LDA run on wurtzite ZnO with In on 4.17% of the cation sites and compensating vacancies on 2.08% of the cation sites, stress-free, one quasi-random Zn45In2O48 cell, uniform polarization reversal through the layered hexagonal structure (remark: not checked against measurements) finished: switching barrier = 100.0 meV per formula unit, energy of the reversed state relative to the start, with the dopants left in place = -0.6 meV per formula unit, spontaneous polarization (half the charge switched along c) = 85.0 μC/cm²
HISS run on interstitial H near the interface of a-SiO2 on a-InGaZnO4 (interface model 2), 0.1 Å into the amorphous InGaZnO4 from interface 1, bonded to 1 O at charge +1, bonded to 1 In + 1 Zn at charge -1 (remark: one site in one model; one charge is only metastable; the glass itself may hold the carrier; the same calculation in HSE06 missed its lab check) finished: transition level above valence band of amorphous InGaZnO4 (+1/-1) = 3.82 eV
DLPNO-CCSD(T)/CBS//B3LYP-D4 plus ωB97M-V/SMD solvation run on reaction in water of the OH⁻ anion with the silicon nitride model compound Si(NH2)3-NHSiH3 to break the Si–N bond, 3 further explicit waters, etchant at 1 mol/L, associative path (remark: this method missed its lab check; ωB97M-V's Si-N barriers are far below those from measured etch rates) finished: Gibbs energy barrier at 25 °C (largest rise from the reactants or any minimum reached first) = 69.2 kJ/mol, log10 of the Eyring rate per bond in s⁻¹ (25 °C, 1 mol/L of etchant) = 0.7
r2SCAN ΔSCF on r2SCAN+rVV10 geometries run on bare Rh(111) slab, Nb atom (bonded to 5 Cl, and to 3 Rh of the surface) of intact adsorbed NbCl5, coverage 1.01 per nm² (remark: not checked against measurements; at best metastable, as a reacted form is lower; less sure for a transition metal in a compound) finished: core-level Nb 3d5/2 binding-energy shift (relative to Nb bonded to 5 Cl in gaseous NbCl5, after adding the adsorbate-free surface's work function) = -4.95 eV, initial-state part of the Nb 3d5/2 shift (relative to Nb bonded to 5 Cl in gaseous NbCl5, after adding the adsorbate-free surface's work function) = -1.52 eV, final-state (screening) part of the Nb 3d5/2 shift (relative to Nb bonded to 5 Cl in gaseous NbCl5, after adding the adsorbate-free surface's work function) = -3.43 eV